Calculated properties

We ran DFT (PBEsol) on Sn-substituted rutile TiO2 (1 Sn_Ti per 8-f.u. cell) ((101) epi layer, fully strained to MoO2, sp. gr. P1, ideal rutile a, b, c axes, single domain at 0 K, fixed-strain boundary conditions) (remark: the same calculation in r2SCAN+rVV10 missed its lab check; for one orientation of the dopants; the cell is polar, so this may be a frozen ferroelectric's response; r2SCAN+rVV10 missed a lab check of how strain shifts anatase's soft mode; undoped rutile TiO2 comes out much too soft) and found that its electric-field-induced polarisation at 1 MV/cm along the softer of the two film-normal directions is 11.34 μC/cm² and its out-of-plane energy storage density at 1 MV/cm (softer polarity) is 5.69 J/cm³.
We ran r²SCAN+rVV10 with PBEsol's Born charges and ε∞ on a rutile TiO2 supercell (8 formula units) containing 1 oxygen vacancy and 2 Al substituting for Ti (lowest arrangement found, (110) film strained 50% of the way to the lattice of RuO2, space group Cm, the ideal rutile cell's axes a ≤ b, single domain at 0 K and fixed strain) (remark: this method missed its lab check; r2SCAN+rVV10 missed a lab check of how strain shifts anatase's soft mode; undoped rutile TiO2 comes out much too soft) and found that its electric-field-induced polarisation at 1 MV/cm along the softer of the two film-normal directions is 2.90 μC/cm² and its out-of-plane energy storage density at 1 MV/cm (softer polarity) is 1.48 J/cm³.
We ran DFT (PBEsol) on SrTiO3 with the perovskite structure (coherent epitaxial (110) film on SrMoO3, P1 symmetry, pseudocubic a ≤ b, single-domain state at 0 K and constant strain) (remark: the same calculation in r2SCAN+rVV10 missed its lab check; seems to include a switch that may be irreversible; the cell is polar, so this may be a frozen ferroelectric's response; r2SCAN+rVV10 missed a lab check of how strain shifts anatase's soft mode; omits the quantum motion that keeps real SrTiO3 non-polar) and found that its electric-field-induced polarisation at 1 MV/cm along the softer of the two film-normal directions is 25.73 μC/cm² and its out-of-plane energy storage density at 1 MV/cm (softer polarity) is 5.56 J/cm³.
We ran DFT (PBEsol) on Ba-substituted perovskite SrTiO3 (4 Ba on Sr sites per 8 formula units) (one quasi-random cell, (001) film at -1% biaxial strain, space group P42mc, pseudocubic axes a ≤ b, single domain at 0 K and fixed strain) (remark: the same calculation in r2SCAN+rVV10 missed its lab check; for one orientation of the dopants; the cell is polar, so this may be a frozen ferroelectric's response; r2SCAN+rVV10 missed a lab check of how strain shifts anatase's soft mode; omits the quantum motion that keeps real SrTiO3 non-polar) and found that its electric-field-induced polarisation at 1 MV/cm along the softer of the two film-normal directions is 3.79 μC/cm² and its out-of-plane energy storage density at 1 MV/cm (softer polarity) is 1.93 J/cm³.
When a rutile TiO2 supercell (8 formula units) containing 1 oxygen vacancy and 2 Al substituting for Ti (lowest arrangement found, (101) film strained 50% of the way to the lattice of SnO2, space group P1, the ideal rutile cell's axes, single domain at 0 K and fixed strain) is calculated with DFT (PBEsol) (remark: the same calculation in r2SCAN+rVV10 missed its lab check; the cell is polar, so this may be a frozen ferroelectric's response; r2SCAN+rVV10 missed a lab check of how strain shifts anatase's soft mode; undoped rutile TiO2 comes out much too soft), the electric-field-induced polarisation at 1 MV/cm along the softer of the two film-normal directions is 7.00 μC/cm² and the out-of-plane energy storage density at 1 MV/cm (softer polarity) is 3.47 J/cm³.
When Zr-substituted perovskite SrTiO3 (1 Zr on Ti sites per 4 formula units) (coherent epitaxial (001) film on LaNiO3, P4 symmetry, pseudocubic a ≤ b, single-domain state at 0 K and constant strain) is calculated with DFT (LDA) (remark: the same calculation in r2SCAN+rVV10 missed its lab check; for one orientation of the dopants; the cell is polar, so this may be a frozen ferroelectric's response; r2SCAN+rVV10 missed a lab check of how strain shifts anatase's soft mode; omits the quantum motion that keeps real SrTiO3 non-polar), the electric-field-induced polarisation at 1 MV/cm along the softer of the two film-normal directions is 3.63 μC/cm² and the out-of-plane energy storage density at 1 MV/cm (softer polarity) is 1.83 J/cm³.
We ran DFT (PBEsol) on anatase-phase TiO2 in which tin replaces 1 of the titanium atoms in 8 formula units (single-domain (101) film, 0% epitaxial strain, P-42m phase, parent anatase axes, T = 0 K, fixed strain) (remark: the same calculation in r2SCAN+rVV10 missed its lab check; r2SCAN+rVV10 missed a lab check of how strain shifts anatase's soft mode) and found that its electric-field-induced polarisation at 1 MV/cm along the softer of the two film-normal directions is 4.90 μC/cm² and its out-of-plane energy storage density at 1 MV/cm (softer polarity) is 2.43 J/cm³.
We ran DFT (PBEsol) on a rutile TiO2 supercell (8 formula units) containing 1 oxygen vacancy and 1 Mg substituting for Ti (lowest-energy configuration found, (101) film epitaxially strained to MoO2, space group P1, ideal rutile axes, single domain at 0 K and constant strain) (remark: the same calculation in r2SCAN+rVV10 missed its lab check; for one orientation of the dopants; the cell is polar, so this may be a frozen ferroelectric's response; r2SCAN+rVV10 missed a lab check of how strain shifts anatase's soft mode; undoped rutile TiO2 comes out much too soft) and found that its electric-field-induced polarisation at 1 MV/cm along the softer of the two film-normal directions is 12.21 μC/cm² and its out-of-plane energy storage density at 1 MV/cm (softer polarity) is 6.39 J/cm³.
When a SrTiO3-based perovskite alloy with 1 La on the Sr sublattice and 1 Al on the Ti sublattice per 4 formula units ((001) film, 0% biaxial misfit strain, most stable of the configurations tested, P1 phase, pseudocubic frame with a ≤ b, mechanically clamped single domain at 0 K) is calculated with r²SCAN+rVV10 with PBEsol's Born charges and ε∞ (remark: this method missed its lab check; for one orientation of the dopants; the cell is polar, so this may be a frozen ferroelectric's response; r2SCAN+rVV10 missed a lab check of how strain shifts anatase's soft mode; omits the quantum motion that keeps real SrTiO3 non-polar), the electric-field-induced polarisation at 1 MV/cm along the softer of the two film-normal directions is 5.28 μC/cm² and the out-of-plane energy storage density at 1 MV/cm (softer polarity) is 2.63 J/cm³.
We ran r²SCAN+rVV10 with PBEsol's Born charges and ε∞ on a rutile TiO2 supercell (16 formula units) containing 1 oxygen vacancy and 2 Al substituting for Ti (single-domain (100) film held at +1% biaxial strain, 0 K, fixed cell, most favorable configuration found, space group P1, ideal rutile coordinate system) (remark: this method missed its lab check; the rutile cell can't hold a distortion that may lower it; the cell is polar, so this may be a frozen ferroelectric's response; r2SCAN+rVV10 missed a lab check of how strain shifts anatase's soft mode; undoped rutile TiO2 comes out much too soft) and found that its electric-field-induced polarisation at 1 MV/cm along the softer of the two film-normal directions is 8.38 μC/cm² and its out-of-plane energy storage density at 1 MV/cm (softer polarity) is 4.11 J/cm³.
We ran r²SCAN+rVV10 with PBEsol's Born charges and ε∞ on Ca-substituted perovskite SrTiO3 (4 Ca on Sr sites per 8 formula units) (one quasi-random cell, (001) film at -3% biaxial strain, space group P42mc, pseudocubic axes a ≤ b, single domain at 0 K and fixed strain) (remark: this method missed its lab check; the perovskite cell's tilts and polarity may come from its cation order; for one orientation of the dopants; the cell is polar, so this may be a frozen ferroelectric's response; r2SCAN+rVV10 missed a lab check of how strain shifts anatase's soft mode; omits the quantum motion that keeps real SrTiO3 non-polar) and found that its electric-field-induced polarisation at 1 MV/cm along the softer of the two film-normal directions is 2.49 μC/cm² and its out-of-plane energy storage density at 1 MV/cm (softer polarity) is 1.28 J/cm³.
We ran DFT (LDA) on Zr-substituted perovskite SrTiO3 (1 Zr on Ti sites per 4 formula units) ((110)-oriented film under -2% epitaxial strain, P1 symmetry, pseudocubic axes a ≤ b, monodomain at 0 K and fixed strain) (remark: the same calculation in r2SCAN+rVV10 missed its lab check; for one orientation of the dopants; seems to include a switch that may be irreversible; the cell is polar, so this may be a frozen ferroelectric's response; r2SCAN+rVV10 missed a lab check of how strain shifts anatase's soft mode; omits the quantum motion that keeps real SrTiO3 non-polar) and found that its electric-field-induced polarisation at 1 MV/cm along the softer of the two film-normal directions is 28.59 μC/cm² and its out-of-plane energy storage density at 1 MV/cm (softer polarity) is 3.00 J/cm³.